{"formula": "MoSe5Te3W3", "sg": "No. 156", "xc": "rev-vdW-DF2", "heat of formation [eV per atom]": -0.38}
{"formula": "Cu2SSe", "sg": "P-6m2", "xc": "MACE-MPA-0 (machine-learned potential)", "heat of formation [eV per atom]": -0.06}